Simulation summary

With HISS, we obtain for WRhCu2 (space group #123) (remark: doubtful: it relaxed to a cell whose proportions differ from the given one's by over 8%) a volume of 13.4 Å³ per atom.

With DFT-PBEsol, we obtain for CaMg3Bi2N6 (space group #1) an electron effective mass of 0.17 electron masses.

Calculations on RbLiTe (space group #187) with LMBJ (remark: doubtful) yield a hole mass (harmonic mean over directions) of 1.008 m_e.

Calculations on Pb6SeSTe4 (space group #12) with DFT-r2SCAN yield a formation energy of -0.56 eV per atom.

Calculations on HgCP2 (space group #14) with r2SCAN+rVV10 yield a density of 5.046 g/cm³, a mean distance to the nearest neighbour of 1.834 Å, a lattice constant a of 6.064 Å, a lattice constant b of 7.499 Å, a lattice constant c of 7.992 Å and a β of the conventional cell of 96.10 °.

Calculations on CdSn3Se4 (space group #123) with PET-OMat-S (machine-learned potential) (remark: without LO-TO splitting) yield a highest zone-center phonon of 140 cm⁻¹.

Calculations on Sc2InN3 (space group #71) (ε_[100] = +3%, uniaxial) with GLLB-SC yield a theoretical band gap of 2.80 eV.

With DFT-HSE06, we obtain for ordered Hf0.5Ti0.5GeO4 (space group #65) a theoretical band gap of 3.10 eV.

With DFT-PBEsol, we obtain for NbAu (space group #67) a density of states within about 0.2 eV of the Fermi level of 0.623 states/eV per atom, a mean Fermi velocity of 5.294 10⁵ m/s, a shear modulus (Hill average) of 36.10 GPa, a Young's modulus (Hill average) of 101.7 GPa, a Poisson's ratio (Hill average) of 0.408 and a longitudinal speed of sound in a polycrystal of 4.076 km/s.

Calculations on TaIn3 (space group #139) with DFT-HSE06 yield a theoretical band gap of 0.00 eV.

With DSH, we obtain for Hf2N2S (space group #71) a theoretical smallest direct gap of 3.426 eV.

With mBEEF, we obtain for alpha-tin (+1% biaxial (110) strain at constant perpendicular cell length) a density of states within about 0.2 eV of the Fermi level of 0.054 states/eV per atom, an energy relative to the unstrained cell of 1.739 meV/atom and a mean in-plane stress, positive in tension of 0.787 GPa.